formula	symmetry	system	functional	remark	result	experiment
Ag<sub>2</sub>C<sub>3</sub>S<sub>3</sub>	P-1, No. 2	on the lattice of Cu2C3S3	GGA-PBEsol	-	electronic DOS in a window of about ±0.4 eV centered on the Fermi energy 0.191 states/eV per atom	-
CoMnO<sub>2</sub>F<sub>2</sub>	Cmmm, No. 65	-	r2SCAN+rVV10	not the ground state	net magnetic moment μ 1.08 Bohr magnetons per atom	-
Ti<sub>5</sub>Al<sub>2</sub>CN<sub>2</sub>	R-3m, No. 166	-	rMS-RPBEl	-	calculated band-gap energy 0.00 eV	-
Sr<sub>2</sub>Au<sub>3</sub>AlGe<sub>4</sub>	P-4m2, No. 115	+1.6% uniaxial strain along [001]	GGA-PBEsol	-	calculated band-gap energy 0.00 eV	-
BaAs<sub>2</sub>O<sub>6</sub>	C2/c, No. 15	-	r2SCAN0	-	calculated band-gap energy 5.98 eV	-
LuIrAl	P-62m, No. 189	-3.6% biaxial strain in the (0001) plane	HSE06	-	electronic DOS in a window of about ±0.2 eV centered on the Fermi energy 0.581 states/eV per atom; mean in-plane stress σ<sub>∥</sub> (positive = tensile) -2.002 GPa	-
Sn<sub>2</sub>HgZnS<sub>4</sub>	R3m, No. 160	-	r²SCAN	-	average volume per atom 27.9 A^3/atom	-
CaSeO4	I41/a	on the lattice of CaMoO4	LDA	-	effective mass of electrons 0.56 m0	-
Pb<sub>4</sub>SnS<sub>3</sub>Se<sub>2</sub>	I4/mmm, No. 139	-2% uniaxial strain along [110]	GGA-PBEsol	-	average volume per atom 26.0 A^3/atom	-
NbMo<sub>2</sub>Pt<sub>2</sub>Al<sub>4</sub>	C222, No. 21	at 4 GPa	r2SCAN+SOC	-	electronic DOS in a window of about ±0.2 eV centered on the Fermi energy 0.704 states/eV per atom	-
LiBi<sub>4</sub>Ta<sub>3</sub>O<sub>14</sub>	C2/c, No. 15	-	MACE-MPA-0 (machine-learned potential)	without LO-TO splitting	highest-frequency Γ mode without LO–TO splitting 836 1/cm	-
CrRu<sub>2</sub>Ni<sub>9</sub>	P4/mmm, No. 123	-	r²SCAN	-	bulk modulus B 203 GPa	-
ordered Al<sub>0.5</sub>Ga<sub>0.5</sub>N	P-3m1, No. 164	-	MN15	-	calculated lowest direct band-gap energy E<sub>dir</sub> 5.822 eV	-
Pt<sub>2</sub>In	P6<sub>3</sub>/mmc, No. 194	-	PET-OMat-S (machine-learned potential)	-	average volume per atom 17.3 A^3/atom	-
HfTa	Pm-3m	-2.25% biaxial strain in the (001) plane	LDA	-	electronic DOS in a window of about ±0.2 eV centered on the Fermi energy 1.735 states/eV per atom; average electron speed at the Fermi level 4.521 10⁵ m/s; mean in-plane stress σ<sub>∥</sub> (positive = tensile) -1.873 GPa	-
FeCo4Zn2Sn	P4/mmm	-	GGA-PBEsol	without LO-TO splitting	highest-frequency Γ mode without LO–TO splitting 292 1/cm	-
Zn<sub>7</sub>Al	Fm-3m, No. 225	-	SG4	-	ΔH<sub>f</sub> 0.02 eV/atom	-
HfPd<sub>2</sub>Cu	I4/mmm, No. 139	-	BEEF-vdW	-	electronic DOS in a window of about ±0.2 eV centered on the Fermi energy 0.403 states/eV per atom; average electron speed at the Fermi level 5.202 10⁵ m/s	-
MnAl	Pm-3m, No. 221	+2.4% biaxial strain in the (001) plane	PBEsol+SOC	-	electronic DOS in a window of about ±0.2 eV centered on the Fermi energy 0.938 states/eV per atom; maximum local spin moment 1.841 Bohr magnetons; maximum absolute m<sub>orb</sub> over all atomic sites 0.033 Bohr magnetons	unstrained MnAl (τ, P4/mmm): ordered moment = 1.94 μB (for Mn)
K<sub>2</sub>Au<sub>2</sub>TiSe<sub>4</sub>	C222, No. 21	-	HSE06	-	average volume per atom 27.5 A^3/atom	-
CaNb<sub>2</sub>In<sub>4</sub>	I4/mmm, No. 139	-	GGA-PBEsol	-	ΔH<sub>f</sub> -0.17 eV/atom	-
Ag<sub>2</sub>SbOF<sub>5</sub>	Imm2, No. 44	-	AM05	-	effective mass of electrons 0.57 m0	-
AgC2N3	Pnma	+3% biaxial strain in the (001) plane	SevenNet-l3i5 (machine-learned potential)	doubtful: it relaxed to a cell whose proportions differ from the given one's by over 8%	elastic strain energy 1.706 meV/atom; mean in-plane stress σ<sub>∥</sub> (positive = tensile) 0.543 GPa	-
RbPbBi	P6<sub>3</sub>mc, No. 186	-	r²SCAN	-	average volume per atom 42.7 A^3/atom	-